Calculated properties

RPA, on RPBE's structures gives the SnV2C MAX phase (0001) surface [#194] an E_ads^RPA(CO) of -1.97 eV.
the study of doping limits (r2SCAN, against HSE06's band edges) gives SnBaTeO6 [#149] an E_pin(p-type) − E_VBM of 1.91 eV and an n-type Fermi-level pinning position below the conduction band edge of 0.21 eV.
r2SCAN predicts that tetracalcium phosphate (Ca4O(PO4)2) has a magnetic moment per atom of 0.00 μB/atom.
r2SCAN gives Ge15RuTe8Se8 [#1] a G of 21 GPa and a Young's modulus of 52 GPa.
r2SCAN predicts that the VGa2O4 (110) surface [#74] has a surface energy of 0.91 J m⁻².
r2SCAN gives Sc3Ge4 [#63] a D_calc of 5.32 g/cm3, an energy relative to competing phases of 26 meV atom⁻¹, a cohesive energy of the solid of 4.68 eV atom⁻¹ and a N(E_F) of 0.30 per eV per atom.
r2SCAN+rVV10 predicts that CuC3N7H2 [#14] has a G of 20 GPa and a Young's modulus of 51 GPa.
r2SCAN+rVV10 predicts that K3SbTe3 [#198] has a magnetic moment per atom of 0.00 μB/atom.
RPBE gives the Pt8Mn (301) surface [#139] a RPBE-calculated hydrogen adsorption energy ΔE_H* of -0.37 eV, a ΔE_ads(CH3) at the RPBE level of 0.61 eV and a ΔE(*H) − ΔE(*CH3) (GGA-RPBE) of -0.98 eV.
r2SCAN predicts that Tl3LaO6 [P21/m] has an atomic volume of 14.4 Å^3/atom.
r2SCAN+rVV10 gives the sodium lanthanum tungstate (112) surface [#82] an IE (semilocal DFT) of 7.92 eV and an electron affinity (semilocal DFT) of 3.22 eV.
r2SCAN+rVV10 predicts that KBi5Nb4O18 [Cm] has a formation energy from the elements of -2.27 eV atom⁻¹.